[G0W0@ωB97X-D3(BJ)//ωB97X-D3(BJ)] gaseous GaHBr, name: bromohydridogallium (remark: not checked against measurements): E_B of occupied level 7 (numbered from the HOMO, degenerate levels grouped) = 15.3 eV, E_B of occupied level 8 (numbered from the HOMO, degenerate levels grouped) = 23.8 eV, E_B of occupied level 9 (numbered from the HOMO, degenerate levels grouped) = 27.2 eV, E_B of occupied level 10 (numbered from the HOMO, degenerate levels grouped) = 27.2 eV
[r²SCAN molecular dynamics] monolayer of MoS2 to which 2.9 F per nm² have been added, recoil ejection of F from the surface, outermost F coordinated to 1 Mo of the surface, kicked straight out along the normal, lateral cell area 1.40 nm², 0 K (remark: not checked against measurements): recoil ejection threshold = 5.40 eV, ratio of the recoil energy threshold to the removal energy with atoms held fixed = 1.10
[LDA on r²SCAN+rVV10 geometries] a shorted capacitor of wurtzite Al0.67Sc0.33N (0001) between Ti-ended TiN(111) electrodes, 8 cation planes thick, ordered alloy with zigzag chains of the rarer cation, rock-salt TiN strained to fit the film, abrupt single-domain model, with 1/3 H added for each outermost cation at its top interface, polarized toward the top interface (remark: not checked against measurements; the electrode is strained by up to 5.6%): E_z in the film (+z along the out-of-plane polarization) = 3.9 MV/cm
[ωB97M-V//r²SCAN+rVV10] pyridine adsorbed on α-quartz SiO2(10-10) with 7.6 vicinal silanols per nm², molecularly adsorbed at 0.76 per nm² (remark: the same calculation in r2SCAN+rVV10 missed its lab check): adsorbate binding energy E_b (more negative = stronger binding) = -0.77 eV
[r²SCAN+rVV10] fluorinated alpha-Al2O3(0001), 15.3 F/nm², ligand transfer F* + AlH(CH3)2 → H* + AlF(CH3)2, which hands H to a top Al atom (originally bonded to 3 O and 3 F), 1.37 nm² surface cell: H-Al separation at the saddle point (bond formed in the reaction) = 1.55 Å, Al-F separation at the saddle point (bond formed in the reaction) = 1.74 Å, aluminum-hydrogen distance in the transition-state geometry, for the bond that breaks = 1.72 Å, fluorine-aluminum distance in the transition-state geometry, for the bond that breaks = 3.33 Å, lower bound on the imaginary-mode wavenumber of the transition state = 169 cm⁻¹
[LAK on r²SCAN geometries] amorphous In-Zn oxide (In:Zn = 1:5), O atom (bonded to 2 In and 2 Zn; 3.79 Å from the defect) at an O vacancy holding one H (charge +1; as H on metal; the missing O was bonded to 1 In and 3 Zn; nearest metals Zn at 2.0 Å, Zn at 2.2 Å, In at 2.6 Å, Zn at 2.7 Å and Zn at 3.2 Å) (remark: such values missed their lab check; a learned potential made the glass): ¹⁷O quadrupolar coupling constant C_Q = -1.77 MHz
[RPBE on r²SCAN geometries] cubic CoSi2 [#225], Ga_i center (remark: not checked against measurements; a lower, disordered structure isn't counted; it pushes an atom of Co off its site): E_sol(Ga) vs. bulk Ga = 1.73 eV
[optB88-vdW on rev-vdW-DF2 geometries] bare hexagonal La2O3(0001), ordered monolayer of the alcohol C8H18O (R-OH → RO* + H*, R = octyl, H* on a surface anion), 3.74 molecules per nm², 2 per cell (remark: this kind of calculation missed its lab check; such changes were mostly too negative; includes a rearrangement of the surface): work function shift relative to the uncoated surface, from the vacuum potential step in the absence of band bending = -1.31 eV
[ωB97M-V/SMD//B3LYP-D4] aqueous oxidation of the Si-Si bond of Si(OH)3-SiH2PH2 (a cluster model of phosphorus-doped silicon) by peracetic acid, 3 more waters included explicitly, 1 mol dm⁻³ etchant, oxidation proceeds stepwise (remark: this method missed its lab check; in ωB97M-V/SMD it lies below a neighboring minimum, so is no barrier from that side): relative Gibbs energy of TS2 (hydrogen transfer, 25 °C, separated reactants as zero) = 56.1 kJ/mol
[r2SCAN] amorphous InGaZnO_x (In/Ga/Zn molar ratio 1/2/1), O atom (bonded to 2 Ga and 1 Zn; 3.33 Å from the defect) at interstitial H (charge -1; as H on metal; nearest metals In at 1.7 Å, Ga at 1.8 Å, Ga at 2.5 Å, Zn at 3.1 Å and Ga at 3.4 Å) (remark: such values missed their lab check; a learned potential made the glass; usually not the lowest form at this charge; includes a lasting rearrangement of the glass): ¹⁷O quadrupolar coupling constant C_Q = 5.75 MHz, quadrupolar asymmetry = 0.31
[transition-state theory on HSE06-D3(BJ)//r²SCAN+rVV10 with a CCSD(T) cluster correction] Si(110), with one H on each top Si atom, reaction Si-H* + InMe3 → Si-InMe2* + CH4 (ligand exchange on a hydrogen-ended surface), 1.25 nm² cell (remark: not checked against measurements): base-10 logarithm of the forward reaction rate constant (s⁻¹) from the adsorbed complex at 300 °C = -0.8, base-10 logarithm of the forward reaction rate constant (s⁻¹) from the adsorbed complex at 400 °C = 1.2
[ωB97X-D3(BJ)] gaseous SeCl(OtBu), name: (tert-butoxo)chloroselenium: Se–Cl distance = 2.166 Å, Se–O distance = 1.756 Å, chlorine–selenium–oxygen angle = 101 deg
[HSE06 ΔSCF on HSE06+D3(BJ) geometries] amorphous HfO2/monolayer MoS2 stack, Hf atom (bonded to 6 O at 1.96 to 2.30 Å; 1.9 Å from the defect's centre; 2.2 Å into the amorphous HfO2 from the interface) at an O vacancy (charge +2; 1.1 Å into the amorphous HfO2 from the interface) in a stack (remark: atoms' shifts narrowly missed their lab check; one small model of the interface; the defect has rebonded away from its first site; the frozen core made Hf's shifts 21% too large in test molecules): Hf 4f core-electron binding energy shift (ΔCEBE), zeroed at the interior average of the amorphous HfO2 film without the defect = 0.74 eV
[r²SCAN on HSE06 geometries] cubic GaP, Zr_Ga center, charge -1, spin 1, about Td symmetry, nucleus: P with 4 Ga at 2.35 to 2.36 Å, 5.98 Å from the atom with the most spin, mean of 12 alike: net spin within the atom's Voronoi cell = 0.008 electrons
[r2SCAN] tetragonal Al2Cu [#140], unsupported (100) film with a thickness of 1.1 nm, made, 11 atomic layers, Al termination on both faces, as-cut d_12 = 1.09 Å to the subsurface Al layer, ordered H overlayer on the top face, coverage 3.5 atoms nm⁻² (remark: not checked against measurements; partly reconstructed from the ideal cut): energy of adsorption per hydrogen atom from 1/2 H2, negative when bound, neglecting zero-point vibrations = -0.25 eV
[ωB97M-V/SMD//B3LYP-D4] the second transition state in the aqueous oxidation of the Si-H bond of Si(SiH3)(OH)2-H (a cluster model of silicon) by ClO⁻, 3 further explicit waters, etchant at 1 mol/L, multistep oxidation; at this point: H-O forms, Si-H breaks and O-Cl breaks: Wiberg index of the scissile Si–H bond to the leaving group = 0.60, IAO partial charge of the central Si = 1.28 e, IAO atomic charge on the departing H atom = -0.20 e
[r²SCAN+rVV10] short-circuited TiN(111)/Pca2_1-ZrO2(001)/TiN(111) heterostructure with each electrode terminated by its Ti plane, 8 cation planes thick, rock-salt TiN strained to fit the film, abrupt single-domain model, polarization counted from cubic fluorite, with 1/2 O removed and 1/2 F added for each outermost cation at its top interface, polarized away from the top interface (remark: the same calculation in HSE06 missed its lab check; a band edge is near the Fermi level in r2SCAN+rVV10, so carriers may spill into the film; electrons in the film probably pin an interface's barrier): Schottky barrier for electrons Φ_Bn (P away from the contact) = 0.77 eV, electron SBH at the interface on the head side of the polarization vector = 0.24 eV, hole SBH at the interface on the tail side of the polarization vector = 3.67 eV, hole SBH at the interface on the head side of the polarization vector = 4.19 eV
[r²SCAN+rVV10] short-circuited IrO2(100)/Pca2_1-ZrO2(001)/IrO2(100) heterostructure with each electrode terminated by its O plane, 8 cation planes thick, rutile IrO2 strained to fit the film, single domain, polarization counted from cubic fluorite, polarized from bottom to top, with one O moved from the film's outermost layer into the electrode at the bottom interface, one per 80 Å², neutral cell, planes counted from the interface that the polarization points away from (remark: not checked against measurements; an electrode reconstructed; the film didn't stay uniform, so its phase and any polarization are only the starting ones): avg. cation Bader charge, cation plane no. 1 = 2.62 e, avg. cation Bader charge, cation plane no. 2 = 2.68 e, avg. cation Bader charge, cation plane no. 3 = 2.68 e, avg. cation Bader charge, cation plane no. 4 = 2.68 e, avg. cation Bader charge, cation plane no. 5 = 2.68 e, avg. cation Bader charge, cation plane no. 6 = 2.68 e
[r2SCAN] tin at the coincidence-lattice interface of rhodium (111) with the tantalum-terminated (0001) face of WC-type TaN, solute occupying an Rh site 3.3 Å from the interface plane, one per 1.00 nm², surface cells matched 16:13, rotated by 13.9°, TaN strained 1.5% and 1.5% (remark: not checked against measurements; an idealized interface, with no sites tried inside the TaN): segregation energy from substitutional solution in bulk rhodium (negative when the solute is bound) = -0.25 eV
[r²SCAN+rVV10] bare Cu(100), N atom (bonded to 5 Cu of the surface) of adsorbed atomic N, coverage 0.99 per nm²: minimum N–Cu bond distance to the substrate = 1.89 Å, maximum N–Cu bond distance to the substrate = 2.19 Å, height relative to the topmost heavy atom of the surface before adsorption = 0.4 Å
[HSE06-D3(BJ)//r²SCAN+rVV10] bulk solid LaCl3 [P63/m], etch reaction LaCl3(s) + 3 CH3OH(g) → La(OCH3)3(g) + 3 HCl(g) (remark: only r2SCAN+rVV10 has a lab check's verdict): overall energy of reaction per atom etched = 5.56 eV
[r2SCAN] amorphous In-Ga oxide (In:Ga = 1:5), Ga atom (with a share of the trapped electrons; neighbours O at 1.87, 1.91 and 1.94 Å; nearest metal Ga at 2.47 Å; 1.45 Å from the defect) at an O vacancy (charge 0; the missing O was bonded to 3 Ga; nearest metals Ga at 1.4 Å, Ga at 1.7 Å, Ga at 2.1 Å, Ga at 3.1 Å and Ga at 3.6 Å) (remark: a learned potential made the glass): increase in s-electron count within the atomic sphere relative to the same atom without the defect = 0.12
[rev-vdW-DF2] Co(iPr-amd)2 adsorbed on Co/Si-terminated CoSi(100) precovered with 1.9 N(CH3)2 per nm², 1.56 nm² cell, iPr-amd: N,N'-diisopropylacetamidinate (remark: close to its periodic image, so may depend on the cell's size): smallest bond length between Co of the adsorbate and Si of the surface = 2.24 Å, shortest adsorbate-surface Co-Co bond length = 2.53 Å, smallest bond length between N of the adsorbate and Si of the surface = 1.88 Å, smallest bond length between N of the adsorbate and Co of the surface = 2.03 Å, longest C-C bond length in the adsorbate = 1.54 Å, longest C-N bond length in the adsorbate = 1.51 Å
[rev-vdW-DF2] MoOF4 on CO/Mo(110) at a precoverage of 10.7 CO/nm², surface cell area 1.12 nm² (remark: this method missed its lab check on clean surfaces; a ligand has nearly left the adsorbed molecule): adsorption energy ΔE_ads (exothermic negative) = -0.92 eV
[HSE06 (relaxed in HSE06)] H_i defect in amorphous Sn-Zn oxide, cation ratio Sn:Zn = 1:2, number of atoms: 154, sample index: 1, Fermi level: CBM, reference: ½H2 (remark: a learned potential made the glass; not checked against measurements): min. E_f over sites (charge state +1) = -1.15 eV, minimum formation energy across sites in the -1 charge state, excluding non-hydride configurations at -1 = 0.33 eV
[r²SCAN+rVV10] OSG (SiCOH) with one methyl group per Si atom (modeled as Si22C22O33H66), reaction Si-O + CH3OH → Si-OCH3 + H-O of one molecule with one Si-O bond, site selected as typical, Si–O distance 1.62 Å, first shell of 3 O and 1 C for the attacked Si and 2 Si for the leaving O, Si–O–Si = 132° (remark: the glass is a bond-switching model): zero-point vibrational energy correction for the pre-reactive complex with respect to the separated molecule and glass = 0.04 eV, ZPE correction to the barrier measured from the separated reactants (free gas and empty glass) = -0.06 eV, ZPVE contribution to the reaction energy ΔE_r (w.r.t. the gas-phase reactant and guest-free glass) = 0.06 eV
[RPBE on r²SCAN geometries] clean Si0.5Ge0.5(100) with the p(2×2) buckled-dimer reconstruction, one impact of a neutral 50 eV Ar atom, 0° incidence, targeted 0.1 Å from the center of the widest gap between the uppermost atoms, passing 0.51 Å from Ge at −2.9 Å and 1.52 Å from Ge at −4.3 Å relative to the top, 0 K slab (remark: not checked against measurements; the slab is thin for this impact; not converged with the k-mesh; one trajectory, not a mean): E(relaxed slab) + E(departed species at rest) − E(initial slab) − E(free projectile) = 6.86 eV
[r2SCAN] nitrogen substituting for oxygen near the interface of amorphous Al2O3 on amorphous In3GaZn2O8, 2.4 Å into the a-In3GaZn2O8 from interface 1 (remark: one site in one model; a metastable level in HSE06; the glass itself may hold the carrier; includes a wider rearrangement of the stack; its depth differs with its charge; the same calculation in HSE06 missed its lab check): defect level (+5/+4) above E_V of a-In3GaZn2O8 = 1.07 eV
[HSE06 on r²SCAN+rVV10 geometries] cubic rocksalt Al0.75Sc0.25N with compensating V_cation on 2.08% of the cation sites and compensating V_N on 2.08% of the N sites, 0 GPa, Al35Sc12N47 quasirandom supercell, single configuration (remark: the same calculation in r2SCAN+rVV10 missed its lab check): relative energy (wurtzite phase = 0) = 124.0 meV per formula unit
[LAK on r²SCAN geometries] amorphous In-Ga oxide (In:Ga = 2:1), O atom (bonded to 3 In; to 3 In and 1 Ga without the defect; 2.92 Å from the defect) at interstitial H (charge -1; as a hydroxyl; nearest metals Ga at 2.5 Å, In at 2.7 Å, In at 2.8 Å, In at 3.0 Å and In at 3.1 Å) (remark: such values missed their lab check; a learned potential made the glass; it may ionize in a larger cell; metals trap two of the electrons, and in HSE06 such forms are almost never as stable as charge +1; includes a lasting rearrangement of the glass): ¹⁷O quadrupolar coupling constant C_Q = 3.64 MHz
[r²SCAN+rVV10//rev-vdW-DF2] H2 on the Si-terminated IrSi(011) surface (axes b < a < c) with a precoverage of 12.7 H per nm², surface cell area 1.57 nm² (remark: the same calculation in rev-vdW-DF2 missed its lab check on clean surfaces): adsorption energy ΔE_ads (exothermic negative) = -0.06 eV, coverage-induced change in adsorption energy from the clean surface (positive if weaker) = 0.01 eV
[HSE06 ΔSCF on r²SCAN geometries] wurtzite GaN [P63mc], F on N's site next to Sc on Ga's site, charge +2, atom: N with 3 Ga at 1.94 to 1.96 Å and 1 Sc at 2.05 Å, 2.0 Å from the defect (remark: such values missed their lab check): N 1s binding energy shift with respect to the pristine bulk = 0.45 eV